Calculated properties

Formula, System, Method, Remark, Result
Al(C2H5)F2(ads) → Al(C2H5)F(ads) + F(ads) on Al-terminated γ-TiAl(110), -, optB88-vdW//rev-vdW-DF2, the same calculation in rev-vdW-DF2 missed its lab check, activation barrier relative to the adsorbed reactant 0.61 eV; saddle-point energy with respect to the gaseous reactant -1.40 eV
dissociation of adsorbed cyclo[C(CH2)CCCCHCH] into cyclo[C(CH)CCCCHCH]* and H* on Ru(10-15), -, r²SCAN+rVV10//rev-vdW-DF2, the same calculation in rev-vdW-DF2 missed its lab check, activation barrier relative to the adsorbed reactant 0.64 eV
reaction Mo((CH3)3CN)2(N(CH3)2)* → Mo((CH3)3CN)(N(CH3)2)* + (CH3)3CN* on Mo(321), -, optB88-vdW//rev-vdW-DF2, the same calculation in rev-vdW-DF2 missed its lab check, activation barrier relative to the adsorbed reactant 0.53 eV
the reaction C2H5* → C2H4* + H* on Rh(211), -, r²SCAN+rVV10//rev-vdW-DF2, the same calculation in rev-vdW-DF2 missed its lab check; the slab's lower magnetic state isn't used, activation barrier relative to the adsorbed reactant 0.13 eV
PO dissociation step (PO* → O* + P*) on PtSi(011) with Si termination in the b < a < c setting, -, RPBE//rev-vdW-DF2, -, activation barrier relative to the adsorbed reactant 1.03 eV
*Al(CH3)ClI → *Al(CH3)Cl + *I on theta-CuAl2(001) (Al-terminated), -, rev-vdW-DF2, this method missed its lab check, activation barrier relative to the adsorbed reactant 0.19 eV; saddle-point energy with respect to the gaseous reactant -1.63 eV
dissociation of adsorbed SiH2N(CH3)2 into adsorbed SiHN(CH3)2 and H on the Co/Si-terminated CoSi(100) surface, -, RPBE//rev-vdW-DF2, -, activation barrier relative to the adsorbed reactant 0.33 eV
elementary step SiHI2* → SiI2* + H* over the silicon-terminated (021) facet of C49-phase TiSi2 (axis convention a < c < b), -, optB88-vdW//rev-vdW-DF2, "the same calculation in rev-vdW-DF2 missed its lab check; the surface itself rearranges; a lower path, on which other bonds change too, may exist", activation barrier relative to the adsorbed reactant 0.48 eV
reaction Mo(N(CH3)2)4* → Mo(N(CH3)2)3* + N(CH3)2* on Si-terminated tetragonal MoSi2(112), -, RPBE//rev-vdW-DF2, "the path may rise further; the barrier may be too low, as DFT didn't follow the whole path; only an estimate, as no saddle converged; the reactant is unbound in this method, so this means little", activation barrier relative to the adsorbed reactant 0.70 eV
the reaction Ti(HI)(NH)I* → Ti(NH)I* + HI* on N/Ti-terminated TiN(100), -, optB88-vdW//rev-vdW-DF2, the same calculation in rev-vdW-DF2 missed its lab check; the top lies below the separated reactants or products, activation barrier relative to the adsorbed reactant 0.27 eV
the reaction CH3CH(CH)NC(CH3)NCH(CH)CH3* → CH3CH(C)NC(CH3)NCH(CH)CH3* + H* on Co(0001), -, r²SCAN+rVV10//rev-vdW-DF2, the same calculation in rev-vdW-DF2 missed its lab check; its magnetic state may differ from rev-vdW-DF2's, activation barrier relative to the adsorbed reactant 0.93 eV
reaction RuO4* → RuO3* + O* on Al-terminated RuAl(100) precovered with 2.8 CH3 per nm², in-plane cell area 1.07 nm², RPBE//rev-vdW-DF2, "the surface itself rearranges; the barrier may be too high, as the path starts above the reactants' lowest state", activation barrier relative to the adsorbed reactant 0.91 eV